Computed values

crystal & symmetry & case & theory & remark & result \\
\hline
ruthenium (Ru) & - & vanadium at a substitutional site, 1 out of 36 & optPBE-vdW & - & density of states within about 0.4 eV of the Fermi level 0.838 states/eV per atom \\
Ir₃Fe & Pm3̄m & platinum on the iridium site, 16.7% Pt substitution & r²SCAN & doubtful & density of states within about 0.4 eV of the Fermi level 0.793 states/eV per atom; largest spin moment on one atom 3.343 μB \\
Sn3Si3CGe5 & Cm & neutral Sn vacancy (next to 1 C), 36-atom cell & rVV10 & - & density of states within about 0.4 eV of the Fermi level 0.200 states/eV per atom \\
AlGa₄Pd & I4/mcm & neutral gallium-on-palladium antisite, calculated in a cell of 24 atoms & r2SCAN+rVV10+SOC & doubtful & density of states within about 0.4 eV of the Fermi level 0.269 states/eV per atom \\
TaZrHfS₆ & - & atomically thin sheet & LDA & - & density of states within about 0.4 eV of the Fermi level 0.402 states/eV per atom \\
GaPdRuHf & I4̄m2 & neutral gallium-on-palladium antisite, calculated in a cell of 32 atoms & N12 & - & density of states within about 0.4 eV of the Fermi level 0.442 states/eV per atom \\
Mn5Si3-type Y₅Si₃ & - & - & PBEsol & - & density of states within about 0.4 eV of the Fermi level 0.684 states/eV per atom \\
Pt₃Hf₂Se₅Te₅ & Cm & chlorine on the selenium site (site 1 of 5), 1 out of 10 & rVV10 & doubtful: it relaxed to a cell whose proportions differ from the given one's by over 8% & density of states within about 0.4 eV of the Fermi level 0.327 states/eV per atom \\
InNb₆Ta & Pm3̄ & silver on the indium site, 1 out of 4 & r²SCAN & - & density of states within about 0.4 eV of the Fermi level 1.001 states/eV per atom \\
NbZrSb & Pnma & - & HSE06 & - & density of states within about 0.4 eV of the Fermi level 0.375 states/eV per atom \\
AgIrMo₅Ti & Pmm2 & cadmium on the silver site, 1 out of 4 & HSE06 & - & density of states within about 0.4 eV of the Fermi level 0.704 states/eV per atom \\
Ti₄HfN₄ & I4/m & neutral interstitial titanium, calculated in a cell of 36 atoms & PBEsol & - & density of states within about 0.4 eV of the Fermi level 0.484 states/eV per atom \\